DFT-PBEsol run on Al5 Cd2 (I4/mmm, tetragonal) finished: near-Fermi-level density of states (DOS, window half-width ≈ 0.4 eV) = 0.385 states/eV per atom
DFT-PBEsol run on Ti3MoSi4 (Pmmm), neutral Ti vacancy (site 1 of 3), under -1.5% of biaxial strain in the (010) plane (on the ordered crystal's own axes), 32-atom cell finished: near-Fermi-level density of states (DOS, window half-width ≈ 0.4 eV) = 0.605 states/eV per atom
WC run on ordered Ba0.5Ca0.5Al4 (Cmmm, orthorhombic), Cs_Ba center, 1 in 4 finished: near-Fermi-level density of states (DOS, window half-width ≈ 0.4 eV) = 0.290 states/eV per atom
LAK run on Al4 Ni1 Ru1 (R-3m, rhombohedral) finished: near-Fermi-level density of states (DOS, window half-width ≈ 0.4 eV) = 0.471 states/eV per atom
DFT-PBEsol run on HfAl (P4/mmm) finished: near-Fermi-level density of states (DOS, window half-width ≈ 0.4 eV) = 0.713 states/eV per atom
vdW-DF-C09 run on Al4 Ba1 Si4 Zr1 (P2/m, monoclinic) (remark: doubtful: the k-mesh, or the interpolation on it, may be too coarse) finished: near-Fermi-level density of states (DOS, window half-width ≈ 0.4 eV) = 0.362 states/eV per atom
GFN1-xTB (tight binding) run on C1 Ge1 Si4 (P3m1, trigonal), P_Ge center, 1 in 4 finished: near-Fermi-level density of states (DOS, window half-width ≈ 0.4 eV) = 0.355 states/eV per atom
r²SCAN+D4 run on Ga3 Na1 (Fm-3m, cubic) (remark: doubtful) finished: near-Fermi-level density of states (DOS, window half-width ≈ 0.4 eV) = 0.227 states/eV per atom
WC run on Ge2 Ni1 Pt1 (Pmn2_1, orthorhombic) finished: near-Fermi-level density of states (DOS, window half-width ≈ 0.4 eV) = 0.323 states/eV per atom
DFT-PBE run on Al2 Hf1 (Fd-3m, cubic) finished: near-Fermi-level density of states (DOS, window half-width ≈ 0.4 eV) = 0.387 states/eV per atom
DFT-PBEsol run on Ga2 Sr1 (P6/mmm, hexagonal) finished: near-Fermi-level density of states (DOS, window half-width ≈ 0.4 eV) = 0.454 states/eV per atom
DFT-PBEsol run on CoNiSi4 (R-3m), Ga substituting for Si (4-fold site), 1 in 16 finished: near-Fermi-level density of states (DOS, window half-width ≈ 0.4 eV) = 0.219 states/eV per atom
PBE+rVV10L run on Al10 Mo1 Nb1 (R-3, rhombohedral), Ta_Mo center, 1 in 4 finished: near-Fermi-level density of states (DOS, window half-width ≈ 0.4 eV) = 0.244 states/eV per atom
GFN1-xTB (tight binding) run on C1 Si3 (C2/m, monoclinic) finished: near-Fermi-level density of states (DOS, window half-width ≈ 0.4 eV) = 0.138 states/eV per atom
DFT-PBE run on Al1 Li1 Si1 (P4/nmm, tetragonal), Cd_Al center, 25% Cd finished: near-Fermi-level density of states (DOS, window half-width ≈ 0.4 eV) = 0.211 states/eV per atom
vdW-DF run on Mo1 N1 (P6_3/mmc, hexagonal) finished: near-Fermi-level density of states (DOS, window half-width ≈ 0.4 eV) = 0.426 states/eV per atom